We ran r2SCAN meta-GGA on Si segregant at the N-terminated Mo(110)/TiN(111) coincidence interface (0.98 nm² of interface per solute atom, surface cell ratio 14:13, relative rotation 0.8°, residual TiN strain 0.2% / -2.7%) (remark: this method missed its lab check; an idealized interface, with no sites tried inside the TiN; the fracture surfaces are metastable) and found that its Rice-Wang change in work of separation per solute atom, solute on the TiN fracture surface (negative if embrittling) is -1.35 eV and its segregation-induced change in W_sep per unit area (solute staying on the TiN fracture surface) is -0.22 J/m^2.

We ran r2SCAN meta-GGA on O at the Ta-terminated Cu(111)/B1-TaN(111) coincidence interface (0.72 nm² of interface per solute atom, surface cell ratio 13:9, relative rotation 13.9°, residual TaN strain -2.3% / -2.3%) (remark: this method missed its lab check; an idealized interface, with no sites tried inside the TaN; the partner has distorted; the conductor would break within itself first) and found that its Rice-Wang change in work of separation per solute atom, solute on the TaN fracture surface (negative if embrittling) is -2.75 eV and its segregation-induced change in W_sep per unit area (solute staying on the TaN fracture surface) is -0.61 J/m^2.

When interfacial O in the coincidence cell of Cu(111) on Ta-terminated trigonal Ta2N(0001) (0.72 nm² of interface per solute atom, surface cell ratio 13:9, relative rotation 13.9°, residual Ta2N strain -1.2% / -1.2%) is calculated with DFT (PBEsol) (remark: the same calculation in r2SCAN missed its lab check; an idealized interface, with no sites tried inside the Ta2N; the conductor would break within itself first), the Rice-Wang change in work of separation per solute atom, solute on the Ta2N fracture surface (negative if embrittling) is -2.91 eV.

When N at the coincidence interface of Ir(111) with N-terminated WC-type TaN(0001) (one solute atom per 1.02 nm², matched at 16:13 surface cells, rotated by 13.9°, TaN strained by 2.7% and 2.7%) is calculated with r2SCAN meta-GGA (remark: this method missed its lab check; an idealized interface, with no sites tried inside the TaN; the fracture surfaces are metastable), the Rice-Wang strengthening energy per solute atom (positive = strengthening, negative = embrittling), solute remaining on the Ir surface is -2.37 eV and the ΔW_sep per unit area, solute staying with the Ir slab on separation is -0.37 J/m^2.

We ran r2SCAN+rVV10 on the Cu(111)/double-layer graphene coincidence interface containing Cl (solute coverage of one atom per 0.66 nm², surface unit cells matched 12:13, relative rotation 16.1°, -1.5% and -1.5% strain on graphene) (remark: the same calculation in r2SCAN missed its lab check; an idealized interface, with no sites tried inside the graphene) and found that its Rice-Wang strengthening energy per solute atom (positive = strengthening, negative = embrittling), solute remaining on the Cu surface is -1.48 eV and its ΔW_sep per unit area, solute staying with the Cu slab on separation is -0.36 J/m^2.

When CoSi2 (fluorite, C1), Σ11 (113)[1-10] symmetric tilt GB, Mo on Si site (area per solute atom of 0.94 nm²) is calculated with RPBE (remark: not checked against measurements; the fracture surfaces are metastable), the Rice-Wang embrittlement energy per solute atom, signed negative for embrittlers and positive for cohesion enhancers, solute not redistributed after cleavage is 0.58 eV.

We ran r2SCAN meta-GGA on Mn at the coherent Rh(111)/Ru(0001) interface (areal solute density 1/0.75 nm⁻², commensurate 1:1 surface cells, θ = 0°, ε(Ru) = -0.6%, -0.6%) (remark: this method missed its lab check; an idealized interface, with no sites tried inside the Ru; the host has moments that may be an artifact; the conductor would break within itself first) and found that its Rice-Wang strengthening energy per solute atom (positive = strengthening, negative = embrittling), solute remaining on the Rh surface is -0.30 eV and its ΔW_sep per unit area, solute staying with the Rh slab on separation is -0.06 J/m^2.

When F segregant at the O-terminated Cu(111)/SiO2(0001) coincidence interface (SiO2 as α-quartz) (0.66 nm² of interface per solute atom, surface cell ratio 4:1, relative rotation 0°, residual SiO2 strain 2.8% / 2.8%) is calculated with RPBE (remark: the same calculation in r2SCAN missed its lab check; an idealized interface, with no sites tried inside the SiO2; the fracture surfaces are metastable; the conductor would break within itself first; the bare oxygen-rich face may have a lower form), the Rice-Wang strengthening energy per solute atom (positive = strengthening, negative = embrittling), solute remaining on the Cu surface is -1.07 eV.